Task: estimate the BLYP result for InN [F-43m].
Answer: frequency of the highest optical mode at Γ in the computed cell 515.4 1/cm

Q: What does WC give for RuSeTe [P2₁3]?
A: The frequency of the highest optical mode at Γ in the computed cell is 256.6 1/cm.

Q: What does GFN1-xTB (tight binding) give for Ga2AlInAs3Sb [Pmm2]?
A: The frequency of the highest optical mode at Γ in the computed cell is 358.5 1/cm.

Q: What does PBEsol give for Al₃BNP₃ [Amm2]?
A: The frequency of the highest optical mode at Γ in the computed cell is 723.5 1/cm.